Calculated properties

1. V3Ir2Pt (P4/mmm): r²SCAN ρλ product along the least favorable axis 13.7 ×10⁻¹⁶ Ω m²